1. GaIn2Al3Te3Se3, sheet: r²SCAN E_mix (reference: In5GaTe3Se3 and Al5GaTe3Se3 sheets of the same type) -16.03 meV per atom
2. tetragonal Al2AsP (space group P-4m2): PET-MAD-S 1.6+D3(BJ) (machine-learned potential) bulk modulus K 75 GPa
3. rhombohedral ZnCd3TeSe3 (space group R3m): GGA-PBE electron effective mass m* 0.05 m₀
4. TiGeSi (space group C2/c), (001) surface, 8.6 Å film: vdW-DF2 density of states within about 0.2 eV of the Fermi energy 0.802 states/eV per atom
5. rhombohedral Bi2SnZn (space group R3m), neutral bismuth vacancy defect (VBi) (next to 3 Sn and 1 Zn), 28-atom supercell, elemental reference states: GGA-PBE formation enthalpy 1.5 eV
6. (010)-oriented orthorhombic NiPtGeSi surface (space group Pmc21), 11.9 Å thin film: GGA-PBE surface formation energy 1.7 J/m^2
7. (11-20)-oriented hexagonal Be2K2AsP surface (space group P-6m2), 5.7 Å thin film: GGA-PBEsol ionization energy 4.0 eV
8. rhombohedral GaAuTe2 (space group R3m): MACE-MPA-0 (machine-learned potential) single-crystal elastic constant C44 8.89 GPa, Hill-averaged Poisson ratio 0.372, polycrystalline P-wave velocity 2.713 km s⁻¹, polycrystalline transverse sound velocity 1.223 km s⁻¹, elastic-constant Debye temperature TD 129.3 K
9. cubic LiNa3Cl4 (space group Pm-3m): GGA-PBEsol arithmetic mean of the Voigt and Reuss shear moduli 16.51 GPa, modulus of elasticity (Hill average) 41.31 GPa, max. Γ phonon freq. (computed cell) 213.6 cm^-1, Hill-averaged Poisson ratio 0.251, polycrystalline P-wave velocity 4.782 km s⁻¹, polycrystalline transverse sound velocity 2.759 km s⁻¹
10. orthorhombic Na3P2NO6 (space group Imm2): GGA-PBEsol electron effective mass m* 2.27 m₀
11. Si5GeN8 (space group I-4): GGA-PBEsol ρ_calc 3.905 g/cm3, mean nearest-neighbour (NN) spacing 1.749 Å, lattice parameter along the a axis 6.499 Å, c-axis lattice parameter 6.547 Å, avg. distance from Ge to its 4 NNs 1.834 Å, avg. distance from Si to its 4 NNs 1.750 Å
12. tetragonal BiCaS2F (space group P4/nmm): PBE+D3(BJ) (remark: doubtful: the k-points may have missed a band edge, or a crossing of bands) theoretical min. direct gap 0.806 eV